Crystal  Space group  Method  Absorptive part ε2 of the interband dielectric function averaged from 800 to 2500 nm
tetragonal LiSrPdAs₂  No. 119  DFT-r2SCAN  9.3